Computed values

Calculations on adsorbed SiBr4 on Si-terminated tetragonal MoSi2(112) with rev-vdW-DF2 (remark: this method missed its lab check on binding energies) yield a ΔG of adsorption at 200 °C and a pressure of 10 Pa, harmonic adsorbate model of 0.74 eV, a ΔG of adsorption at 300 °C and a pressure of 10 Pa, harmonic adsorbate model of 0.99 eV and a ΔG of adsorption at 400 °C and a pressure of 10 Pa, harmonic adsorbate model of 1.24 eV. Calculations on the gas-phase dissociation Hf(NH2)3 → Hf(NH2)2 + NH2 with r²SCAN-D4//ωB97X-D3(BJ) (remark: not checked against measurements; the spin-orbit correction may lower a closed shell slightly too much) yield a BDE(0 K) of 4.66 eV. With DFT (r2SCAN), we obtain for Re at the coincidence interface of Mo(110) with Ti-terminated TiN(111) (most stable site, one solute atom per 0.98 nm², matched at 14:13 surface cells, rotated by 0.8°, TiN strained by 0.2% and -2.7%) (remark: an idealized interface, with no sites tried inside the TiN) a nearest Mo neighbor distance of the Re solute of 2.67 Å, a nearest Ti neighbor distance of the Re solute of 2.71 Å, a Bader charge of the Re solute of -1.25 e and a V_Voronoi of the Re solute of 15.9 Å³. Calculations on the reaction C (second layer) + Si (top layer) → C (top layer) + Si (second layer) (direct exchange between the top two layers; the two bonded atoms swap places directly, with no adatom or vacancy to help) on Cl-covered Si(001)-2×1, strained by +1.5% in its plane (2.44 nm² cell) with transition-state theory on RPBE//r²SCAN+rVV10 (remark: not checked against measurements) yield a decadic logarithm of the kinetic constant for passing over the barrier, k in s⁻¹, at 400 °C of -8.2, a decadic logarithm of the kinetic constant for passing over the barrier, k in s⁻¹, at 600 °C of -3.3, a decadic logarithm of the kinetic constant for passing over the barrier, k in s⁻¹, at 800 °C of -0.2 and a decadic logarithm of the kinetic constant for passing over the barrier, k in s⁻¹, at 1000 °C of 1.9. With transition-state theory on rev-vdW-DF2//r²SCAN+rVV10, we obtain for MoF6 adsorbed on a full inhibitor layer of acetylacetone (enol) (bound by Hacac → C5H7O2* + H*; 0.7 per nm²) on amorphous SiO2 with 4.1 OH/nm² (1.45 nm² supercell, gas pressure 10 Pa) (remark: not checked against measurements; one patch of a glass that a learned potential made; the slab has a lower form; with estimated vibrations) a common logarithm of the fraction of sites occupied by the intact molecule at equilibrium at 400 °C, disregarding reactions of -7.8. With ωB97M-V//ωB97X-D3(BJ), we obtain for gaseous RhFCl⁺ (triplet, cation of: chlorofluororhodium) (remark: a ground state's spin is unsure) an electronic energy of the quintet relative to the triplet of 0.21 eV. Calculations on a free-standing (011) film of 6 cation layers cut from polar orthorhombic (Pca21) ZrO2 (polar axis c, 1×2 cell, with 1 × (O²⁻ added on the positive face and O²⁻ taken off on the negative face) per 76 Å² cell) with one-shot HSE06 on r²SCAN+rVV10 orbitals and geometries (remark: not checked against measurements; the k-mesh can miss a band edge) yield an ionisation energy of the positively polarised face of 6.94 eV, an ionisation energy I of the surface with negative bound charge of 6.63 eV, an electron affinity (positive polarization face) of 1.91 eV, an electron affinity (EA) on the face with negative polarisation charge of 1.61 eV and a calculated E_gap (counting any surface states) of 5.03 eV. With hybrid DFT (HSE06), we obtain for B substituting for Ge in α-quartz GeO2 in P3_121 (charge +1, spin 1, about C1 symmetry, nucleus: B with 4 O at 1.38 to 1.56 Å, part of the defect, 1.56 Å from the atom with the most spin) (remark: a lower, rearranged state exists; in a test radical the isotropic part was over 25% off the all-electron value) an isotropic ¹¹B hyperfine coupling constant of -18.7 MHz and a dipolar hyperfine coupling T of ¹¹B (A∥ = a_iso + 2T) of 0.85 MHz. With ωB97M-V//ωB97X-D3(BJ), we obtain for the gas-phase dissociation Ru(allyl)I(CO)2⁻ → Ru(allyl)(CO)2 + I⁻ (remark: not checked against measurements) a D(0 K) of 1.19 eV. With r²SCAN+rVV10, we obtain for the reaction Ge (second layer) + Si (top layer) → Ge (top layer) + Si (second layer) (direct exchange between the top two layers; the two bonded atoms swap places directly, with no adatom or vacancy to help) on H-terminated Si(001)-(2×1) under −1.5% in-plane strain (2.29 nm² supercell) a zero-point vibrational energy (ZPVE) correction to the reaction energy of -0.01 eV. Calculations on As substituting for Si in beta-Si3N4 (1×10²⁰ cm⁻³ defects in the -1 charge state, As displaced on relaxation into an interstitial–vacancy-like pair, without phonon–carrier scattering) with r²SCAN + T-matrix and Boltzmann transport (remark: this method missed its lab check on dopants that give free carriers; the defect's scattering is probably a little low; this method makes the pure crystal's conductivity far too high) yield an average inverse phonon lifetime due to defects at 2 THz of 1.2 ns⁻¹, an average inverse phonon lifetime due to defects at 3 THz of 12 ns⁻¹, an average inverse phonon lifetime due to defects at 4 THz of 80 ns⁻¹, an average inverse phonon lifetime due to defects at 6 THz of 160 ns⁻¹, an average inverse phonon lifetime due to defects at 8 THz of 170 ns⁻¹ and an average inverse phonon lifetime due to defects at 12 THz of 140 ns⁻¹. With r²SCAN-D4//PBE0-D3(BJ), we obtain for the gas-phase reaction CoF → Co + F a DH_298 (bond dissociation enthalpy) of 450.7 kJ/mol. Calculations on the reaction Ge-H* + SiH2Cl2 → Ge-SiH2Cl* + HCl on Ge(100)-2×1:H, with a single H on every dimer atom (surface cell area 1.28 nm²) with optB88-vdW//r²SCAN+rVV10 (remark: not checked against measurements) yield an adsorbed-product state energy with respect to the isolated reactants of 0.17 eV, an energy of the separated products relative to the separated reactants of 0.42 eV and an energy of desorption of the volatile product of 0.25 eV. With scalar-relativistic r²SCAN, we obtain for a free pair of neutral beryllium and phosphorus atoms (lowest state found, referenced to the free atoms) (remark: not checked against measurements) a V(r = 0.07 Å) of 7856.4 eV, a V(r = 0.1 Å) of 4682.0 eV, a V(r = 0.125 Å) of 3294.9 eV, a V(r = 0.15 Å) of 2436.8 eV, a V(r = 0.2 Å) of 1485.1 eV and a V(r = 0.25 Å) of 996.7 eV. Calculations on gaseous Sc(dmap)3 (dmap: 1-dimethylamino-2-propoxo) with PBE0-D3(BJ) yield a shortest centre–ligand Sc–O bond length of 1.967 Å, a maximum centre–ligand Sc–O bond distance of 1.993 Å, a shortest centre–ligand Sc–N bond length of 2.387 Å, a maximum centre–ligand Sc–N bond distance of 2.598 Å, an IAO charge on the central Sc of 1.35 e and a q_Bader(Sc), central atom of 2.09 e. Calculations on a Ga dangling bond backed by two As atoms and one O atom near the Al2O3 interface with the cation-terminated (001) face of In0.5Ga0.5As (0.5 Å into the In0.5Ga0.5As from interface 2, the lower cation-terminated (001) face of In0.5Ga0.5As against Al2O3, total charge +1, reaction: Ga-H → bare Ga + H in a nearby bond) with DFT (r2SCAN) (remark: one path at one site in one model; the bonds that change differ from those named; the products have a lower arrangement; only H's modes are counted, with one too many at the saddle; not checked against measurements) yield a vibrational zero-point term in the forward activation barrier for ¹H of 0.002 eV, a zero-point energy contribution to the forward reaction barrier for deuterium of 0.002 eV, a zero-point vibrational energy correction to the reverse activation barrier, ordinary hydrogen (¹H) of 0.004 eV, a zero-point energy correction to the reverse barrier for deuterium of 0.003 eV, a ΔZPE of reaction for H of -0.001 eV and a ZPE(final state) − ZPE(initial state), D isotope of -0.001 eV. Calculations on thermal ALD of Ir on Ir(111) from Ir(CH2CHCHCH2)Cp, then (CH3)2NNH2 (doses: 10 Pa for 2 s then 100 Pa for 10 s, with 5 s purges) with a mean-field microkinetic model on RPBE//rev-vdW-DF2 (worse than guessing on published processes) (remark: this model missed its lab check; the model has no sink for the precursor's carbon, so any that stays limits growth; no growth of Ir, with solid C favoured; that may be false, as this functional puts deposition too far uphill) yield a net growth per cycle of iridium at a deposition temperature of 100 °C of 0.00 atoms/nm² and a net growth per cycle of iridium at a deposition temperature of 200 °C of 0.00 atoms/nm². Calculations on a surface Cu atom (bonded to 9 Cu, and to P of the adsorbate; 0.1 Å below the adsorbate-free surface's top heavy atom; one of 2 alike) beside reacted PCl3 (split into P (on Cu) and 3 × Cl (on Cu)) on clean Cu(111) surface (surface coverage 1.14 nm⁻²) with r²SCAN+rVV10 (remark: other products may be lower) yield a Cu-Cu bond length (min) of 2.42 Å, a maximum Cu–Cu bond length of 2.81 Å and a bond length between surface Cu and adsorbate P of 2.16 Å. With r²SCAN+rVV10, we obtain for acetylacetone (enol) adsorbed on Si(110), with one H on each top Si atom (coverage 0.80 per nm², intact) (remark: at best metastable, as a reacted form is lower in r2SCAN+rVV10) a nearest nonbonded approach of adsorbate C to surface H of 2.66 Å. Calculations on O-deficient, Ca-doped monoclinic ZrO2 (P21/c), 3.12% of cation sites holding Ca and 1.56% of O sites empty for charge neutrality (0 GPa, Zr31CaO63 quasirandom supercell, single configuration) with DFT-LDA (remark: not checked against measurements) yield a calculated E_gap (counting any defect levels) of 3.60 eV. Calculations on w-Al0.75Sc0.25N:Ga with Ga at 8.33% of cation sites ((0001) film, equibiaxial strain -3%, one SQS realization (Al32Sc12Ga4N48), single polarization domain) with DFT (r2SCAN) (remark: not checked against measurements) yield an elastic stiffness C11 of 362 GPa, an elastic stiffness C12 of 173 GPa, an elastic stiffness C13 of 133 GPa, an elastic stiffness C33 of 335 GPa and an elastic stiffness C44 of 83 GPa. With DFT (r2SCAN), we obtain for As substitution for Si at the (114)[1-10] symmetric tilt GB in C11b-type WSi2 (solute on the Si site 0.2 Å away from the interface plane, boundary area of 0.82 nm² per solute atom) (remark: not checked against measurements) a ΔE_seg from a substitutional site in bulk WSi2 (negative = attractive) of -0.29 eV. Calculations on the reaction AlMe3 → C3H8Al* + H* (by C-H scission, on the surface's metal atoms; AlMe3 = trimethylaluminium) on pristine TiN(100) (1.16 nm² supercell, gas pressure 10 Pa) with transition-state theory on rev-vdW-DF2//r²SCAN+rVV10 (remark: this method missed its lab check on sticking probabilities; assumes that the H is carried off) yield a log10 of the site-normalised net rate (s⁻¹) at 150 °C, parallel reactions not considered of -8.0, a log10 of the site-normalised net rate (s⁻¹) at 250 °C, parallel reactions not considered of -4.1, a log10 of the site-normalised net rate (s⁻¹) at 350 °C, parallel reactions not considered of -2.6 and a log10 of the site-normalised net rate (s⁻¹) at 450 °C, parallel reactions not considered of -2.5. With LAK on r²SCAN geometries, we obtain for an O atom (bonded to 1 In, 1 Ga and 1 Zn; 3.64 Å from the defect) at an O vacancy (charge 0; the missing O was bonded to 3 In; nearest metals In at 1.8 Å, In at 2.3 Å, In at 2.3 Å, Ga at 3.6 Å and Zn at 3.6 Å) in amorphous InGaZnO4 of low density (5.53 g/cm³) (remark: such values missed their lab check; a learned potential made the glass) a ¹⁷O quadrupole coupling constant (C_Q) of -4.02 MHz. With DFT (PBEsol), we obtain for randomly placed interstitial N atoms in orthorhombic TiSi2 in Fddd (6.2 defects per 100 lattice sites) a typical N–N nearest-neighbor distance of 3.97 Å, a typical d_NN(N→Ti) of 1.94 Å, a typical d_NN(N→Si) of 1.74 Å, a typical Ti–Ti nearest-neighbor distance of 3.14 Å, a typical d_NN(Ti→Si) of 2.53 Å and a typical Si–Si nearest-neighbor distance of 2.51 Å. Calculations on Ti(CH3CH(CH3)O)3(ads) on Al3Ti(110) (Al termination) with rev-vdW-DF2 yield a shortest Ti_ads–Ti_surf distance of 2.80 Å, a shortest Ti–Al bond length between adsorbate and surface of 2.88 Å, a shortest O–Al bond length between adsorbate and surface of 1.90 Å, a length of the C–C bond in the adsorbed state of 1.52 Å, a longest Ti-O bond length in the adsorbate of 1.96 Å and a longest C-O bond length in the adsorbate of 1.46 Å. Calculations on the gas-phase dissociative ionization e⁻ + CoOI → CoI⁺ + O + 2 e⁻ with CCSD(T)//ωB97X-D3(BJ) (remark: not checked against measurements; a large triples correction) yield a thermochemical threshold at 0 K of 12.66 eV. Calculations on the second transition state in the aqueous cleavage of the B-O bond of B(OH)2-OPO(OH)2 (a cluster model of borophosphosilicate glass) by HF2⁻ (3 further explicit waters, etchant at 1 mol/L, associative path; at this point: B-O breaks) with B3LYP-D4/C-PCM yield a B–O_LG distance (LG: leaving group) of 2.104 Å and an imaginary frequency (absolute value) of 129 cm^-1. Calculations on the gas-phase reaction CoCl2(tmeda) + HF → CoFCl(tmeda) + HCl (tmeda: tetramethylethylenediamine) with transition-state theory on ωB97M(2)//PBE0-D3(BJ) (remark: not checked against measurements; the saddle lies below the separated products; the barrier from the reactants' complex may be much higher) yield a log10 of the effective first-order rate constant in s⁻¹ for 100 Pa of coreactant at 200 °C of 0.3, a log10 of the effective first-order rate constant in s⁻¹ for 100 Pa of coreactant at 300 °C of 0.7 and a log10 of the effective first-order rate constant in s⁻¹ for 100 Pa of coreactant at 400 °C of 0.9. Calculations on the gas-phase reaction Ti(CF3)Cl3 → TiCl3 + CF3 with ωB97M-V//PBE0-D3(BJ) yield a DH_298 (bond dissociation enthalpy) of 181.2 kJ/mol, a ΔG_r at 298 K and 1 bar of 129 kJ/mol, a ΔG_r at 500 K and 1 bar of 92 kJ/mol and a ΔG_r at 700 K and 1 bar of 56 kJ/mol. Calculations on a Zn atom (bonded to 4 O; 3.74 Å from the defect) at an O vacancy (charge +2; the missing O was bonded to 1 In and 2 Zn; nearest metals Zn at 2.2 Å, Zn at 2.3 Å, In at 2.4 Å, Zn at 3.1 Å and In at 3.1 Å) in a-InGaZnO (In:Ga:Zn = 2:1:3) with HSE06 on r²SCAN geometries (remark: such values missed their lab check; a learned potential made the glass) yield a ⁶⁷Zn quadrupole coupling constant (C_Q) of 39.4 MHz. With PBE0-D3(BJ)//ωB97X-D3(BJ), we obtain for the gas-phase ligand exchange Ru(C2H5)Cp(CO)2 + SiCl4 → RuCpCl(CO)2 + SiCl3CH2CH3 (remark: not checked against measurements) a reaction enthalpy ΔH_r (298 K) of -25.1 kJ/mol.